First-principles data

| formula | space group | system | theory | remark | result | experiment |
|---|---|---|---|---|---|---|
| trigonal Cd2MgSe2Te(11-20) slab | P3m1, no. 156 | 4.4 Å thick layer | PET-OMAD-S (machine-learned potential) | - | surface energy σ 0.28 J/m2 | - |
| tetragonal FeSi2(110) slab | P4/mmm, no. 123 | 5.7 Å thick layer | r2SCAN | - | computed E_gap 0.00 eV | bulk FeSi2 (Cmce): band gap = 0.87 eV (direct, optical absorption) |
| Pd5AuInBi | Immm | - | PBEsol | doubtful | electronic DOS in a window of about ±0.4 eV centered on the Fermi energy 0.416 states/eV per atom | - |
| cubic Rh7Cr | Fm-3m, no. 225 | - | r2SCAN | - | lattice parameter along the a axis 7.589 angstrom | - |
| rhombohedral BiCs6SbTe6 | R3m, no. 160 | - | WC | - | directionally averaged hole effective mass (harmonic mean) 1.323 m₀ | - |
| tetragonal AuNb8(100) slab | I4/mmm, no. 139 | 4.8 Å thick layer | r2SCAN | - | surface energy σ 2.75 J/m2 | - |
| tetragonal VTlCs2Se4(100) slab | I-42m, no. 121 | 12.7 Å thick layer | optPBE-vdW | - | ionisation energy 5.30 eV | - |
| cotunnite-type EuCl2 | - | neutral Cl vacancy (3-fold site), supercell of 24 atoms, under europium-rich conditions | PBEsol | - | defect formation enthalpy ΔHf 0.54 eV | - |
| tetragonal Ni3Pt4V | I4/mmm, no. 139 | neutral interstitial H atom, supercell of 32 atoms | r2SCAN | doubtful | maximum host-atom displacement 0.058 angstrom | - |
| orthorhombic ZnHg2S3(100) slab | Cmc21, no. 36 | 12.1 Å thick layer | rMS-RPBEl | - | electron affinity 4.37 eV | - |
| Sr4GeTeI2 | P2/m | - | HSE06 | - | computed largest gap near EF 0.668 eV; computed E_LUMO − E_HOMO 0.668 eV | - |
| orthorhombic PtGe(110) slab | - | 6.2 Å thick layer | HSE06 | - | electronic DOS in a window of about ±0.2 eV centered on the Fermi energy 0.293 states/eV per atom | - |
| monoclinic Ga3Ag3Ca | P21/m, no. 11 | - | SevenNet-l3i5 (machine-learned potential) | - | V/N 19.5 Å³ per atom | - |
| foordite Nb2SnO6(001) slab | - | 5.6 Å thick layer | HSE06 | doubtful: the cells may differ in a second way, such as a distortion that only some of them made, so their differences needn't come from the stated change | computed Eg^dir 4.245 eV | - |
| MnAl6 | Cmcm | - | HSE06 | - | electronic DOS in a window of about ±0.4 eV centered on the Fermi energy 0.216 states/eV per atom | - |
| La2IrGe3 | P6/mmm | Ba substituting for La (next to 12 Ge), 1 in 8 | r2SCAN | - | substitution energy 1.11 eV | - |
| tetragonal Pt3Mg5(100) slab | I4/mcm, no. 140 | 10.2 Å thick layer | PBEsol | - | surface energy σ 1.39 J/m2 | - |
| Ba3RuN3 | P63/m | (0001) surface, 5.5 Å film | HSE06 | doubtful: it includes the strain energy of another functional's geometry | surface energy σ 0.46 J/m2 | - |
| Ag2CdSiTe4 | I-42m | (100) surface, 15.7 Å film | r2SCAN | - | electron affinity 4.59 eV | - |
| Sc5Te3 | P63/mcm | - | r2SCAN | - | lattice parameter along the a axis 8.526 angstrom; unit-cell edge length c 5.780 angstrom | - |
| trigonal Cu3Ag4Co | P3m1, no. 156 | - | PBEsol | - | electronic DOS in a window of about ±0.4 eV centered on the Fermi energy 0.509 states/eV per atom; spin polarisation in the vicinity of the Fermi level -42.07 %; largest on-site spin moment 1.773 Bohr magnetons | - |
| CuAlSeS | Cc | - | PBEsol | - | electron band mass 0.16 m₀ | - |
| orthorhombic Zn2Ir3Fe | Cmmm, no. 65 | neutral Zn on the Fe site, supercell of 36 atoms | r2SCAN | - | electronic DOS in a window of about ±0.4 eV centered on the Fermi energy 0.555 states/eV per atom; spin polarisation in the vicinity of the Fermi level 16.37 %; net spin magnetisation per cell 21.25 Bohr magnetons; largest on-site spin moment 3.372 Bohr magnetons | - |
| monoclinic CuScCaSe3 | P21/m, no. 11 | neutral interstitial Li atom, supercell of 24 atoms | r2SCAN | - | computed largest gap near EF 0.675 eV; computed E_LUMO − E_HOMO 0.000 eV | - |